Computed values

When ScS (space group P63/mmc) is calculated with DFT-LDA, the near-Fermi-level density of states (DOS, window half-width ≈ 0.4 eV) is 0.609 states/eV per atom. When FeAg2ZnO4 (space group P2/m, No. 10) is calculated with r²SCAN+rVV10, the near-Fermi-level density of states (DOS, window half-width ≈ 0.4 eV) is 0.195 states/eV per atom, the spin polarization near EF is 57.05 % and the maximum local spin moment is 3.352 Bohr magnetons. We ran DFT (PBEsol) on Ni_Al in Ti3AlC (space group R-3m, No. 166) (1/7 substitution) and found that its near-Fermi-level density of states (DOS, window half-width ≈ 0.4 eV) is 0.659 states/eV per atom. We ran hybrid DFT (HSE06) on SrPtAgGa2 (space group Cmme) and found that its near-Fermi-level density of states (DOS, window half-width ≈ 0.4 eV) is 0.455 states/eV per atom.